DFT results

formula & symmetry & system & theory & remark & average outward relaxation of the first-neighbor shell around the defect [Å] & greatest distance moved by any host atom [Å] \\
\hline
RhZn7 & Fm-3m & neutral Zn-on-Rh antisite, 32-atom cell & DFT-r2SCAN & - & 0.009 & 0.017 \\
copper gallium telluride (Cu$_4$GaTe$_5$) & Cm & $\mathrm{Ga_{Cu}}^{0}$ defect (site 1 of 4), calculated in a cell of 30 atoms & DFT-r2SCAN & - & 0.089 & 0.111 \\
CN$_4$VZr$_4$ & P1 & $\mathrm{v_{N}}^{0}$ defect (site 4 of 4), calculated in a cell of 30 atoms & DFT-r2SCAN & - & 0.052 & 0.073 \\
GeMn$_4$S$_8$ & R$\bar{3}$m & $\mathrm{V_{S}}^{0}$ defect (3-fold site), calculated in a cell of 26 atoms & DFT-r2SCAN & - & 0.213 & 0.377 \\
ordered CdS$_{0.25}$Se$_{0.25}$Te$_{0.5}$ & P$\bar{4}$m2 & $\mathrm{Te_{Se}}^{0}$ defect, calculated in a cell of 32 atoms & DFT-r2SCAN & - & 0.132 & 0.134 \\
AlInN$_4$ScY & P2/m & $\mathrm{Sc_{Al}}^{0}$ defect, calculated in a cell of 32 atoms & DFT-r2SCAN & - & 0.073 & 0.098 \\
Cl$_2$Ni$_3$O$_{10}$Se$_4$ & C2/m & $\mathrm{Se_{Cl}}^{0}$ defect, calculated in a cell of 38 atoms & DFT-r2SCAN & not the ground state & -0.020 & 0.075 \\
intermetallic MgY$_3$Zn$_4$ & R$\bar{3}$m & $\mathrm{Y_{Zn}}^{0}$ defect (14-fold site), calculated in a cell of 32 atoms & DFT-r2SCAN & - & 0.029 & 0.372 \\